Calculated properties

With revTPSS, we obtain for beta-molybdenum monoboride (+1.2% (100) biaxial strain) a DOS near EF (about ±0.2 eV) of 0.454 states/eV per atom, a mean Fermi speed of 5.862 10⁵ m/s, a strain energy of 5.571 meV/atom and a direction-averaged in-plane stress σip (positive for tension) of 7.284 GPa.
Calculations on AlZn2Ti3 in Cmmm with PBEsol yield a DOS near EF (about ±0.2 eV) of 0.976 states/eV per atom, a VRH shear modulus G of 50.75 GPa, a Hill Young's modulus EH of 133.6 GPa, a Poisson's ratio (Voigt–Reuss–Hill average) of 0.316, a longitudinal sound speed in the polycrystalline material of 5.848 km s⁻¹ and an aggregate shear-wave velocity VS of 3.033 km s⁻¹.
Calculations on NiCo2Ru2 in P2/m with HSE06 yield a DOS near EF (about ±0.2 eV) of 0.413 states/eV per atom, a spin polarization ratio near the Fermi energy of 0.05 % and a highest spin magnetic moment among all atomic sites of 2.314 Bohr magnetons.
With PBEsol, we obtain for GeNbSi2C3Sn in Cm (at the lattice parameters of GePbSi2C3Sn) a DOS near EF (about ±0.2 eV) of 0.478 states/eV per atom.
Calculations on Ga2ZrLuLa in I-4m2 (at 8 gigapascals) with WC yield a DOS near EF (about ±0.2 eV) of 0.985 states/eV per atom.
Calculations on Sc3ZrN4 in Cmmm (on the lattice of Sc3TiN4) with r2SCAN yield a DOS near EF (about ±0.2 eV) of 0.134 states/eV per atom.
Calculations on BiSnIn2Ni in P3m1 with PBEsol yield a DOS near EF (about ±0.2 eV) of 0.488 states/eV per atom, a VRH shear modulus G of 19.36 GPa, a Hill Young's modulus EH of 52.40 GPa, a C11 of 78.39 GPa, a C12 of 49.52 GPa and a C13 of 51.18 GPa.
With LDA, we obtain for W3HfTa in I4mm (at the lattice parameters of TaNbW3) a DOS near EF (about ±0.2 eV) of 0.744 states/eV per atom.
With r2SCAN, we obtain for B4PNSb2 in R3m a DOS near EF (about ±0.2 eV) of 0.075 states/eV per atom.
Calculations on Zn2AgZr in P4/mmm with LAK yield a DOS near EF (about ±0.2 eV) of 0.564 states/eV per atom.
Calculations on Ir3Cu in Cmmm (ε_[100] = +1.2%, uniaxial) with HSE06 yield a DOS near EF (about ±0.2 eV) of 1.016 states/eV per atom, a mean Fermi speed of 4.270 10⁵ m/s, a strain energy of 2.045 meV/atom and an applied uniaxial stress (σ > 0 for tension) of 3.810 GPa.
Calculations on Ni3Si (trinickel silicide) in Pm-3m with r2SCAN+rVV10 yield a DOS near EF (about ±0.2 eV) of 0.540 states/eV per atom and a mean Fermi speed of 1.595 10⁵ m/s.
Calculations on TiHfBS in R3m with r2SCAN yield a DOS near EF (about ±0.2 eV) of 0.422 states/eV per atom, a mean Fermi speed of 4.006 10⁵ m/s, a direction-averaged Drude plasma frequency of 3.681 eV, an intraband plasma energy for polarisation parallel to the basal plane of 4.289 eV, a free-carrier plasma energy in the c direction of 1.966 eV and a ρ0λ averaged over transport directions of 15.70 10⁻¹⁶ Ω m².
Calculations on Zn3Pt5 in R-3m with HSE06 yield a DOS near EF (about ±0.2 eV) of 0.357 states/eV per atom.
Calculations on Ti2TaHfN4 in I4/mmm with N12 yield a DOS near EF (about ±0.2 eV) of 0.436 states/eV per atom.
With N12, we obtain for Zn3Au4Sc in P4/mmm (at the lattice parameters of TiAu4Zn3) a DOS near EF (about ±0.2 eV) of 0.346 states/eV per atom.
With AM05, we obtain for Sn4ZrY in F-43m a DOS near EF (about ±0.2 eV) of 1.065 states/eV per atom.
With MS2, we obtain for Zr3MgC in Pm-3m a DOS near EF (about ±0.2 eV) of 0.504 states/eV per atom.
With LDA, we obtain for Zn2V6C in I4/mmm a DOS near EF (about ±0.2 eV) of 0.708 states/eV per atom.
With PBEsol, we obtain for InAgNi in F-43m a DOS near EF (about ±0.2 eV) of 0.528 states/eV per atom, a mean Fermi speed of 7.373 10⁵ m/s, a direction-averaged Drude plasma frequency of 6.893 eV and a ρ0λ averaged over transport directions of 8.368 10⁻¹⁶ Ω m².
With r2SCAN-L, we obtain for ZnRhIr2 in I-4m2 a DOS near EF (about ±0.2 eV) of 0.621 states/eV per atom and a mean Fermi speed of 4.123 10⁵ m/s.
Calculations on W3Nb in Immm (at 4 gigapascals) with PBEsol yield a DOS near EF (about ±0.2 eV) of 0.389 states/eV per atom and a mean Fermi speed of 7.936 10⁵ m/s.
Calculations on Pt3FeB2 in Fmm2 with HSE06 yield a DOS near EF (about ±0.2 eV) of 0.298 states/eV per atom, a spin polarization ratio near the Fermi energy of -38.27 % and a highest spin magnetic moment among all atomic sites of 3.408 Bohr magnetons.
With BEEF-vdW, we obtain for Zr2SiAsTe2 in P-4m2 (+2.25% biaxial strain in the (001) plane) a DOS near EF (about ±0.2 eV) of 0.250 states/eV per atom, a strain energy of 11.57 meV/atom and a direction-averaged in-plane stress σip (positive for tension) of 3.367 GPa.
With BEEF-vdW, we obtain for CuPdMg4 in I422 (remark: doubtful) a DOS near EF (about ±0.2 eV) of 0.447 states/eV per atom.
With PBEsol, we obtain for In2GaAsBi2 in I-4m2 (at the lattice parameters of In2GaAsSb2) a DOS near EF (about ±0.2 eV) of 0.063 states/eV per atom.
With LAK, we obtain for ZnLa7 in Fm-3m (remark: doubtful) a DOS near EF (about ±0.2 eV) of 1.031 states/eV per atom.
Calculations on ordered SrNiSi2.5Ge0.5 in Amm2 (at 6 gigapascals) with HSE06 yield a DOS near EF (about ±0.2 eV) of 0.239 states/eV per atom.
Calculations on PtTi3 in Pm-3n (-2% (111) biaxial strain) with MS2 yield a DOS near EF (about ±0.2 eV) of 1.155 states/eV per atom.
Calculations on In3Al2NAs4 in Imm2 with PBEsol yield a DOS near EF (about ±0.2 eV) of 0.029 states/eV per atom.
Calculations on VHf3C4 in Pm-3m with r2SCAN yield a DOS near EF (about ±0.2 eV) of 0.304 states/eV per atom.
With rev-vdW-DF2, we obtain for Zn2Ni3CdMg2 in Immm (at the lattice parameters of Mg2CdPd3Zn2) a DOS near EF (about ±0.2 eV) of 0.411 states/eV per atom.